We ran r²SCAN+rVV10 on non-polar orthorhombic (Pbcn) ZrO2 with Se on 6.25% of the anion sites (stress-free, Zr32O60Se4 cell) and found that its effective coordination of Zr atoms is 5.4, its mean bond length at Zr sites is 2.107 Å, its effective coordination of O atoms is 2.9, its mean bond length at O sites is 2.108 Å, its effective coordination of Se atoms is 3.9 and its mean bond length at Se sites is 2.656 Å.